Calculated properties

| formula | symmetry | method | polycrystalline longitudinal elastic wave velocity v$_{l}$ [km s⁻¹] | transverse elastic wave velocity in the polycrystal [km s⁻¹] | elastic Debye temperature θ$_{D}$ [K] |
|---|---|---|---|---|---|
| ordered Ba$_{0.5}$Ca$_{0.5}$Y$_{2}$O$_{4}$ | F-43m | BEEF-vdW | 5.815 | 2.897 | 375.0 |